First-principles data

Formula	Space group	Case	Theory	F vibrational energy ħω (lowest of three modes, frozen host lattice) [meV]	Second-lowest of the three local vibrational mode energies of F (host atoms fixed) [meV]	Highest of the three localised-mode energies of fluorine (frozen host) [meV]
Ti2CN	I41/amd	F trapped at a vacancy of Ti, F next to 5 Ti and 1 C, host C displaced off the lattice sites	r2SCAN meta-GGA	32	34	36